Al5TiRh4 in P4/mmm, on the lattice of Rh4CuAl5
functional: r²SCAN
density of states within about 0.2 eV of the Fermi energy: 0.278 states/eV per atom

Au3Ni2Ti3 in P-62m
functional: HSE06
density of states within about 0.2 eV of the Fermi energy: 0.374 states/eV per atom

Ni4PtZr in F-43m, at 5 GPa
functional: N12
density of states within about 0.2 eV of the Fermi energy: 0.970 states/eV per atom

CoPtO2 in R-3m
functional: vdW-DF-C09
remark: doubtful: the average over energy may be far from the value at the Fermi level itself, and can even change the other way
density of states within about 0.2 eV of the Fermi energy: 0.194 states/eV per atom

ZnPt2Au in P4/mmm
functional: r²SCAN
density of states within about 0.2 eV of the Fermi energy: 0.686 states/eV per atom
avg. Fermi velocity v_F: 4.571 10⁵ m/s

AuCo3Ca2 in R-3m, -1% biaxial strain in the (10-10) plane
functional: r²SCAN
density of states within about 0.2 eV of the Fermi energy: 0.608 states/eV per atom
spin polarization ratio near the Fermi energy: -59.69 %
largest atomic spin magnetic moment: 1.673 μB
total energy per atom referenced to zero strain: 1.687 meV per atom
average in-plane stress (σ_xx + σ_yy)/2 (tensile > 0): -1.579 GPa

BiIn4 in P-3m1, -0.8% uniaxial strain along [1-100]
functional: LDA
density of states within about 0.2 eV of the Fermi energy: 0.416 states/eV per atom
total energy per atom referenced to zero strain: 0.145 meV per atom
stress along the uniaxial loading direction (positive for tension): -0.195 GPa

Ti3Au2NiGaAl2 in Amm2
functional: mBEEF
density of states within about 0.2 eV of the Fermi energy: 0.698 states/eV per atom

HfTi2C in Cmmm
functional: r²SCAN
density of states within about 0.2 eV of the Fermi energy: 0.714 states/eV per atom
avg. Fermi velocity v_F: 3.104 10⁵ m/s
Drude ħω_p (rms average over x, y and z): 3.822 eV
direction-averaged resistivity scaling figure of merit (ρ_0λ): 12.60 10⁻¹⁶ Ω m²

PbRb4P2 in R-3m
functional: BEEF-vdW
density of states within about 0.2 eV of the Fermi energy: 1.180 states/eV per atom

MnSr2O3 in Immm
functional: r²SCAN
density of states within about 0.2 eV of the Fermi energy: 0.105 states/eV per atom
spin polarization ratio near the Fermi energy: 5.20 %
largest atomic spin magnetic moment: 3.217 μB

GaIn2NSb2 in P3m1, +1.5% biaxial strain in the (11-20) plane
functional: HSEsol
density of states within about 0.2 eV of the Fermi energy: 0.127 states/eV per atom